Calculated properties

Formula; Case; Method; Remark; ¹⁷O isotropic hyperfine coupling constant [MHz]; Oxygen-17 principal hyperfine parameter A of smallest magnitude [MHz]; ¹⁷O hyperfine principal value (intermediate in magnitude) [MHz]; Principal value of A(¹⁷O) with the largest magnitude [MHz]
amorphous InGaZnO4 of low density (5.24 g/cm³); "O atom (neighbours Ga at 1.82 Å (which has 4 O), In at 2.10 Å (4 O), In at 2.12 Å (5 O); 3.36 Å from the defect) at an O vacancy with one H 3.8 Å away (charge 0; as H on metal; the missing O was bonded to 1 In and 2 Zn; the metals nearest to the vacant site are Zn at 1.8 Å, In at 1.9 Å, Zn at 2.1 Å, Zn at 2.5 Å and Zn at 3.2 Å)"; HSE06 on r2SCAN geometries; "not checked against measurements; a learned potential made the glass; this form is never the stable one in HSE06"; -58.7; -47.4; -47.5; -81.1